DFT results

Compound; Space group; Functional; Remark; Result
BaSr4O5; R-3m, rhombohedral; r²SCAN+rVV10; -; magnetic moment 0.0 μB/atom
(30-31)-oriented YMgCd surface; P-62m, hexagonal; r²SCAN; -; surface energy 1.1 J/m2
La4PtSe3; Cmmm, orthorhombic; r²SCAN+rVV10; "without scattering by electrons; metallic, and in good metals electrons carry most of the heat; the lattice part leaves out scattering by electrons, so may be too high"; "a-axis lattice thermal conductivity at room temperature (r2SCAN, phonon BTE) 8.12 W/mK; component of the lattice thermal conductivity tensor along b at room temperature (DFT-r2SCAN, BTE) 7.89 W/mK; c-axis phonon thermal conductivity κph at room temperature (Boltzmann transport equation, r²SCAN meta-GGA) 9.62 W/mK; average lattice thermal conductivity κL at room temperature without isotope scattering (Boltzmann transport equation, r2SCAN) 8.68 W/mK; κL along the highest-κ direction at room temperature (r2SCAN, BTE) 9.62 W/mK"
Sb3AsS6; Pmc21, orthorhombic; r²SCAN+rVV10; -; formation energy from the elements -0.3 eV/atom
NbMoC; Fdd2, orthorhombic; r²SCAN+rVV10; -; bulk modulus K 278 GPa
In5P3Te3; Cm, monoclinic; r²SCAN; -; "ρ 5.21 g/cc; cohesive energy (E_coh) 3.02 eV/atom; DOS(EF) 0.008 per eV per atom"
(01-18)-oriented Y3N2 surface; R-3m, rhombohedral; r²SCAN; -; work function Φ 2.3 eV
Na5Fe3As2O10; P1, triclinic; r²SCAN+U; -; bulk modulus K 91 GPa
ScGaO3; C2/m, monoclinic; r²SCAN; -; "smallest principal value of the conduction-band effective mass tensor 0.42 m_0; electron effective mass in the heaviest direction 0.62 m_0; CB to CB+1 separation ΔE at the CBM k-point 0.55 eV; minimum CB to CB+1 separation ΔE_min around the CBM 0.47 eV; energy separation between the CBM and the opposite-spin conduction band edge 0.00 eV; hole effective mass in the lightest direction 1.44 m_0"
La4IrSe3; R-3m, rhombohedral; r²SCAN+rVV10; -; bulk modulus K 70 GPa
Ti3Ga3C; Fd-3m; r²SCAN; -; atomic volume 14 Å3/atom
chalcopyrite CuAlSe2; I-42d; r²SCAN; -; κL along the highest-κ direction at room temperature (r2SCAN, BTE) 6.07 W/mK
BaNb4O6; P4/mmm, tetragonal; r²SCAN; -; "width of the photon-energy range with indefinite permittivity 0.00 eV; chroma 13; color coordinate L* 71; a* -2; CIELAB b* 12; smallest eigenvalue of the plasma frequency tensor 2.93 eV"
(110)-oriented Fe5Al2B surface; I4/mcm, tetragonal; r²SCAN; -; surface energy 1.8 J/m2
Zn2SiSe4; I-4, tetragonal; r²SCAN; -; electronic contribution to the dielectric constant from r2SCAN 6.47
(2-1-13)-oriented Chevrel-phase Mo3Te4 surface; -; r²SCAN; -; surface energy 0.4 J/m2